Calculated properties

When restructured C54 TiSi2(001) with 11.5 S nm⁻² adsorbed on the initially bare surface (1.57 nm² cell) is calculated with r2SCAN+rVV10 (remark: a rebuilt layer, which a real surface needn't reach; from a provisional projection), the ⟨ICOHP⟩ before modification (intact back bonds to Si and Ti, surface Ti receiving 3 added S) is -1.90 eV and the post-modification mean ICOHP of intact back-bonds to Si and Ti at surface Ti sites with 3 added S is -1.61 eV.
When a Zn atom (bonded to 4 O; 2.53 Å from the defect) at interstitial H (charge -1; as H on metal; nearest metals Zn at 1.7 Å, Zn at 1.9 Å, In at 2.3 Å, Zn at 2.5 Å and Zn at 3.1 Å) in amorphous 5:1:6 indium-gallium-zinc oxide is calculated with HSE06 on r2SCAN geometries (remark: such values missed their lab check; a learned potential made the glass; usually not the lowest form at this charge; includes a lasting rearrangement of the glass), the ⁶⁷Zn C_Q is -17.3 MHz.
When a V_O–H pair near the orthorhombic Hf0.5Zr0.5O2(100)/amorphous SiO2 heterointerface (3.0 Å into the orthorhombic Hf0.5Zr0.5O2 from interface 1) is calculated with r2SCAN (remark: one site in one model; a nearby site is lower; a lower state of another sort isn't counted; not checked against measurements), the passivation energy ΔE_pass relative to gas-phase H2 (negative = exothermic), EF at midgap of orthorhombic Hf0.5Zr0.5O2 is -0.29 eV.
We ran HSE06 on Ni on Zr's site in monoclinic ZrO2 [P21/c] (charge -2, spin 1, about C1 symmetry, nucleus: O with 2 Zr at 1.97 to 2.09 Å and 1 Ni at 1.98 Å, 1.98 Å from the atom with the most spin) and found that its local p-channel spin population (PAW-sphere projection) is 0.037 electrons.
When the etch step (*Ge)Ge(OH)3 + H2O(g) + NH3(g) → *GeH + Ge(OH)4(g) + NH3(g) (H2O breaking the last Ge-Ge back bond, with NH3 as the proton's relay; once the site has reacted with 2 H2O) on Ge(100)-(2×1), with one H on each dimer atom (1.28 nm² cell) is calculated with r2SCAN+rVV10 (remark: this method missed its lab check on barriers; may include the relief of strain in an etched pit), the E(TS) − E(adsorbed products) is 0.28 eV.
When the aqueous cleavage of the Si-O bond of SiF2-O in the ring SiF2O(SiH2O) (a cluster model of strained SiO2) by water (helped by H3PO4) (3 further explicit waters, etchant at 1 mol/L, associative path) is calculated with LC-ωPBE-D3(BJ)/SMD//B3LYP-D4 (remark: this method missed its lab check; no saddle was found, so a constrained structure stands in for it; in ωB97M-V/SMD it lies below a neighboring minimum, so is no barrier from that side), the Gibbs free energy of the first transition state (Si-O bond formation) relative to the separated reactants at 25 °C is 27.3 kJ mol⁻¹.
We ran r2SCAN+rVV10 on a shorted capacitor of polar (Pca21) ZrO2 (001) between Mo(110) electrodes (8 cation planes thick, bcc Mo strained to fit the film, abrupt single-domain model, polarization counted from cubic fluorite, with 1 O added for each outermost cation at its top interface, polarized toward the top interface) (remark: not checked against measurements) and found that its zero-field out-of-plane polarisation of the structure at the film centre, referenced to the cubic fluorite phase is 53.6 μC cm⁻², its D (mid-film) is 53.7 μC cm⁻², its out-of-plane strain at the film center relative to bulk with the same in-plane lattice parameters is 0.0 % and its mean cation–anion relative polar displacement along the plane normal in the bulk is 0.29 Å.
We ran rev-vdW-DF2//r2SCAN+rVV10 on the ligand transfer F* + Si(CH3)3(OCH3) → OCH3* + SiF(CH3)3, which hands OCH3 to a top Li atom (originally bonded to 5 F) on LiF(100) facet (1.18 nm² cell) (remark: r2SCAN+rVV10 missed its lab check on barriers; a lower path may exist; a surface atom is also pulled from its site) and found that its intrinsic activation energy (relative to the adsorbed reactant) is 2.14 eV, its ETS relative to the separated reactants is 1.70 eV and its reverse reaction barrier with the products still adsorbed is 0.22 eV.
When a Ga atom (bonded to 1 H at 1.77 Å, 3 N at 1.98 to 2.09 Å and 1 O at 2.04 Å; bonded to the added H; 0.7 Å into the GaN from the interface at the Ga face (0001) of GaN) at interstitial H (charge -1; 0.1 Å into the amorphous Al2O3 from the interface at the Ga face (0001) of GaN) in a stack of GaN(0001) with an overlayer of Al2O3 is calculated with PBEsol ΔSCF on HSE06 geometries (remark: atoms' shifts narrowly missed their lab check; one small model of the interface; the glass has partly ordered), the ΔBE(Ga 2p) vs. the interior average of defect-free GaN is -0.42 eV, the initial-state (IS) core-level shift ΔEIS of Ga 2p, with the mean binding energy inside the defect-free GaN taken as zero is -0.58 eV and the Ga 2p CLS, final-state term (zero at the mean line inside defect-free GaN) is 0.16 eV.
We ran HSE06 on r2SCAN geometries on an O atom (bonded to 3 In; 3.03 Å from the defect) at an O vacancy holding one H (charge +1; as H on metal; the missing O was bonded to 3 In and 1 Zn; nearest metals In at 2.1 Å, Zn at 2.4 Å, In at 2.6 Å, In at 2.7 Å and In at 3.0 Å) in amorphous In-Zn oxide (In:Zn = 2:1) (remark: such values missed their lab check; a learned potential made the glass; includes a lasting rearrangement of the glass) and found that its oxygen-17 quadrupolar coupling C_Q is 5.79 MHz.
We ran r2SCAN on an O atom (bonded to 3 In and 1 Zn; 3.52 Å from the defect) at an O vacancy with one H 2.6 Å away (charge -1; as H on metal; the missing O was bonded to 3 In; the metals nearest to the vacant site are In at 1.9 Å, In at 2.2 Å, In at 2.3 Å, In at 2.9 Å and Zn at 3.2 Å) in amorphous 10:1:1 indium-gallium-zinc oxide (remark: such values missed their lab check; a learned potential made the glass; it may ionize in a larger cell; metals trap two of the electrons, and in HSE06 such forms are almost never as stable as charge +1) and found that its oxygen-17 quadrupolar coupling C_Q is -2.57 MHz and its electric-field-gradient (EFG) asymmetry η is 0.69.
We ran r2SCAN on an In atom (bonded to 5 O and 1 H; to 6 O without the defect; 2.01 Å from the defect) at an O vacancy holding one H (charge +1; as H on metal; the missing O was bonded to 4 In; nearest metals In at 2.1 Å, In at 2.3 Å, In at 2.5 Å, In at 2.6 Å and Ga at 3.3 Å) in amorphous 4:1:1 indium-gallium-zinc oxide (remark: such values missed their lab check, which had only other elements; a learned potential made the glass; the sign means little, as η is near 1) and found that its C_Q(¹¹⁵In) is 178 MHz and its electric-field-gradient (EFG) asymmetry η is 0.99.
We ran r2SCAN+rVV10//rev-vdW-DF2 on MoBr4(ads) → MoBr3(ads) + Br(ads) on Mo(110) at a Si precoverage of 10.7 nm⁻² (1.12 nm² cell) (remark: the same calculation in rev-vdW-DF2 missed its lab check on clean surfaces' barriers; no saddle was found on the path; the top lies below the separated reactants or products) and found that its E_max(proposed path) − E(adsorbed reactant) is -0.01 eV and its peak energy of the proposed reaction pathway with respect to the gaseous reactant is -2.59 eV.
We ran HSE06 on a defect pair of In-site Ti and the In vacancy in bixbyite In2O3 [Ia-3, no. 206] (on the In site with 6 O neighbours at a mean 2.18 Å and the In site with 6 O neighbours at a mean 2.19 Å, net spin 2 μB at charge +2 and 1 μB at charge +1) (remark: the same atoms are lower as another defect; the host also self-traps holes; from an extrapolated curve; such barriers missed their lab check, and real ones can be far lower) and found that its ΔEb for hole capture, q = +1 (classical, from potential energy curves along the configuration coordinate) is 0.04 eV and its activation barrier for capture of a hole at charge +1, Marcus model is 0.05 eV.
When the reaction CH3CH2I* → CH3CHI* + H* on Rh(111) precovered with 6.0 Cl per nm² (1.01 nm² cell) is calculated with RPBE//rev-vdW-DF2 (remark: the clean surface's value is doubtful), the ΔEa,app (covered − clean), with gas-phase reference states is 1.16 eV.
When Nb on W's site in amorphous WSi2 (mean over sites) is calculated with PBEsol on r2SCAN geometries (remark: not checked against measurements; a learned potential made the glass), the site-substitution energy against elemental bulk Nb and W is -0.57 eV.
We ran LDA on monoclinic (P21/c) Hf0.25Zr0.75O2 with Sc on 12.5% of the cation sites and compensating vacancies on 3.12% of the O sites (stress-free, one quasi-random Zr21Hf7Sc4O62 cell) and found that its orientationally averaged static dielectric constant, clamped cell is 18.2, its lowest principal static dielectric constant at constant strain is 15.6, its intermediate principal component of the static permittivity tensor (clamped) is 19.0 and its largest principal static dielectric constant at fixed strain is 20.0.
When one impact of a neutral 25 eV F atom on uncovered Cu(111) substrate (incident along the normal, on a line that passes 0.71 Å from Cu at the top and 1.90 Å from Cu at the top, slab at 0 K) is calculated with PBEsol molecular dynamics (remark: not checked against measurements; one trajectory, not a mean), the final translational energy E_f of scattered F is 6.31 eV and the ratio of outgoing to incoming kinetic energy for scattered fluorine is 25.2 %.
When a C atom (bonded to 2 F and C, and to Ta of the surface; C-F 1.37 to 1.47 Å, C-C 1.51 Å, C-surface Ta 2.28 Å) of intact adsorbed hexafluorobutadiene on bare cubic TaN(100), distorted (coverage 0.65 per nm²) is calculated with r2SCAN ΔSCF on r2SCAN+rVV10 geometries (remark: its lab check passed, but had no case like this; the thin slab distorts; the surface is metastable, as it has a lower form; the slab is probably too thin, so it may be 0.4 eV off; at best metastable, as a reacted form is lower), the C 1s binding energy (referenced to the Fermi level, calibrated to one measured line) is 288.31 eV.
We ran r2SCAN on Al-site Ni in rhombohedral AlLaO3 [R-3c, no. 167] (in its lowest form at each charge) (remark: not checked against measurements) and found that its transition level ε(+/0) measured from the VBM is 1.08 eV.
When a defect pair of O-site N and Hf-site Ti in HfO4Zr [Pc, no. 7] (polar orthorhombic phase, Hf and Zr in alternate (001) planes, charge +1, at a 3-fold site of O, C1 symmetry, atom: the defect's N, with 1 O, 1 Ti, 1 Hf and 1 Zr as neighbours) is calculated with r2SCAN, the maximum eigenvalue of the atom's 3×3 on-site Hessian block (all other atoms frozen) is 23.5 eV/Å², the on-site force constant along the intermediate principal axis (all other atoms fixed) is 14.7 eV/Å² and the lowest eigenvalue of the single-atom Hessian (all other atoms frozen) is 8.79 eV/Å².
We ran r2SCAN on a defect pair of La-site Si and La-site Si in A-type La2O3 (charge 0, C1 but nearly Cs symmetry, local vibrational mode: the 6th highest of 6, mainly a stretch of O-Si) and found that its fractional contribution to the kinetic energy of the mode from one oxygen atom located 1.72 Å from the defect silicon is 0.57, its fraction of the mode's kinetic energy on the defect Si atom that is farther from its nearest O is 0.36, its fractional contribution to the kinetic energy of the mode from one oxygen atom located 1.81 Å from the defect silicon is 0.02 and its angle of the vibration direction to the c-axis for the defect's silicon atom with the greater distance to its nearest oxygen neighbor is 52 degrees.
We ran r2SCAN on one F atom replacing one O atom in amorphous In-Ga oxide (In:Ga atomic ratio 1:5) (at an O site originally bonded to Ga at 1.85 Å, Ga at 1.85 Å, Ga at 1.89 Å) (remark: a learned potential made the glass; not checked against measurements; one site in one model; includes a lasting rearrangement of the glass) and found that its Fermi level, counted upwards from the conduction band minimum, at which the ion takes two electrons and parts into a neutral O vacancy and a distant ion (charge +1) is 0.39 eV.
When tetragonal (P42/nmc) HfO2 co-doped with 6.25 at.% Sc and 6.25 at.% V (cation basis) (stress-free, one quasi-random Hf28Sc2V2O64 cell) is calculated with LDA (remark: not checked against measurements; the tetragonal cell is distorted, and is tetragonal only on average; the cell is held, and may deform if free), the orientationally averaged ε∞ is 5.37.
We ran PW6B95-D3(BJ)//ωB97X-D3(BJ) on gas-phase ligand exchange between SiH2I2 and In(CH3)3 to form SiHI2CH3 and InH(CH3)2 (remark: not checked against measurements) and found that its enthalpy of reaction at 298 K is -35.7 kJ mol⁻¹.
When a Ga atom (bonded to 4 O; 2.88 Å from the defect) at interstitial H (charge -1; as H on metal; nearest metals Ga at 1.6 Å, In at 1.9 Å, Ga at 2.9 Å, Ga at 3.3 Å and In at 3.6 Å) in amorphous In-Ga oxide (In:Ga = 1:2) is calculated with HSE06 on r2SCAN geometries (remark: such values missed their lab check; a learned potential made the glass; usually not the lowest form at this charge), the gallium-71 quadrupolar coupling C_Q is -18.0 MHz.
We ran ωB97X-D3(BJ) on the transition state of the gas-phase abstraction SnCl2 + CH3 → SnCl + CH3Cl (doublet path) and found that its absolute value of the imaginary frequency is 753 cm^-1, its additional inter-reactant Sn–C bond distance is 4.13 Å, its Sn–C Mayer BO (additional inter-reactant bond) is 0.21, its total Hirshfeld charge of the reactant 1 fragment is -0.07 e and its α minus β electron population on the first reactant's atoms is 0.52.
When the gas-phase ion-pair formation e⁻ + Te(OiPr)2 → Te(OiPr)⁻ + OiPr⁺ (rearranged) + e⁻ is calculated with B2GP-PLYP-D3(BJ)//ωB97X-D3(BJ) (remark: not checked against measurements), the thermochemical threshold at 0 K is 6.27 eV.
We ran LAK on r2SCAN geometries on an In atom (bonded to 5 O; to 6 O without the defect; 1.78 Å from the defect) at an O vacancy (charge +2; the missing O was bonded to 3 In; nearest metals In at 1.8 Å, In at 2.1 Å, In at 2.5 Å, In at 3.3 Å and Ga at 3.3 Å) in a-InGaO (In:Ga = 2:1) (remark: such values missed their lab check, which had only other elements; a learned potential made the glass; includes a lasting rearrangement of the glass) and found that its C_Q(¹¹⁵In) is 115 MHz.
We ran r2SCAN with HSE06 band edges on Se-site C in S3SeZn4 [P-43m, no. 215] (an ordered alloy, with the pure elements as reservoirs) (remark: not checked against measurements) and found that its formation energy with the Fermi level at midgap is 5.41 eV and its most stable charge state with the Fermi level at midgap is -1 e.
When the aqueous cleavage of the Al-N bond of Al(NH2)2(NH3)-NHAl(NH2)2(NH3) (a cluster model of AlN) by HF with H3O⁺ (3 further explicit waters, etchant at 1 mol/L, its parts already together, a path on which the metal first binds the new group) is calculated with PBE0-D3(BJ)/SMD//B3LYP-D4 (remark: this method missed its lab check; the change with temperature is unreliable; the metal has fewer neighbors than in many solids, so may react far more easily than its film; the metal may hold too few waters; ωB97M-V's barriers on metals are below measured ones; forms with a further bridge, which can be much lower, were left out), the log10 of the per-bond transition state theory rate in s⁻¹ at 80 °C with 1 M preformed etchant complex is 2.4.
We ran PBEsol on h-BN-like AlN with 8.33% Sb substitution on the cation sublattice, layers constrained to be planar (stress-free, one quasi-random Al44Sb4N48 cell) (remark: not checked against measurements) and found that its energy relative to the wurtzite phase is 258.7 meV per formula unit.